First-principles data

We ran DFT-r2SCAN on TlFeSe2 (P3m1) and found that its magnetization M is 0.00 μ_B/atom.
We ran r2SCAN+D4 on Si3Br2Cl5 (P-1) and found that its magnetization M is 0.00 μ_B/atom.
We ran DFT-r2SCAN on BaPt2Cu3 (P6/mmm, #191) and found that its magnetization M is 0.00 μ_B/atom.
We ran r2SCAN+D4 on VOF3 (Imm2, #44) and found that its magnetization M is 0.00 μ_B/atom.
When Mn2RuPd (Fm-3m, #225) is calculated with DFT-r2SCAN, the magnetization M is 0.00 μ_B/atom.
When K2CaY2S5 (R3m, #160) is calculated with r2SCAN+rVV10, the magnetization M is 0.00 μ_B/atom.
We ran r2SCAN+U+rVV10 on V2OCl6 (C2/m, #12) (remark: the magnetic order is undecided) and found that its magnetization M is 0.22 μ_B/atom.
We ran DFT-PBE on LuNbNS (P63mc, #186) and found that its magnetization M is 0.00 μ_B/atom.